1. h-BN (P63/mmc, No. 194), Be-N pair (BeB–NB), at the measured lattice, charge 0, Cs symmetry: HSE06 mean separation of the defect's nitrogen atom from 2 neighbouring nitrogen atoms 1.359 Å